Computed values

DFT-r2SCAN predicts that C_Si near the nitrided SiO2/4H-SiC(11-20) heterointerface (0.9 Å into the 4H-SiC from interface 1, at a site bonded to 1 C + 2 N + 1 O) (remark: one site in one model; one charge is only metastable; the same calculation in HSE06 missed its lab check) has a thermodynamic transition level ε(+1/0) relative to the 4H-SiC valence band maximum of -0.21 eV, a thermodynamic transition level ε(0/-1) relative to the 4H-SiC valence band maximum of 2.84 eV and a thermodynamic transition level ε(-1/-2) relative to the 4H-SiC valence band maximum of 3.37 eV.